[Ru(C6H5O7)(OH)(H2O)2]- in aqueous media, octahedral, doublet, ligand bound by 1 alcohol O and 2 carboxyl O, protonated at carboxyl O; ligand, in any protonation state: citrate | ωB97M-V/SMD//B3LYP-D4 with no outer waters | Wiberg bond order from Ru to the ligand's alcohol O 0.56 | lowest Wiberg bond order from Ru to the ligand's carboxyl O 0.34 | highest Wiberg bond order from Ru to the ligand's carboxyl O 0.41 | Wiberg bond order from Ru to hydroxide 0.64 | Wiberg bond order from Ru to water 0.26